Simulation summary

Calculations on Mo(110)/bcc-Ta(110) (coincidence interface, interfacial solute: In) (area per solute 0.63 nm², surface cell ratio 9:8, relative rotation 19.5°, residual Ta strain 1.1% / 1.1%) with r2SCAN (remark: not checked against measurements; an idealized interface, with no sites tried inside the Ta; an atom of the conductor has entered the other material) yield an impurity segregation energy at the cleaved Ta surface with respect to a substitutional site in the Mo bulk (negative values favour segregation) of -1.43 eV. Calculations on Ni at a Σ = 13 (431)[-111] symmetric tilt GB in body-centred cubic Mo (area per solute atom of 1.01 nm²) with r2SCAN (remark: not checked against measurements) yield a segregation energy to the free surface, referenced to a substitutional solute in bulk Mo, most favourable site on either fracture surface (negative favours segregation) of -1.25 eV.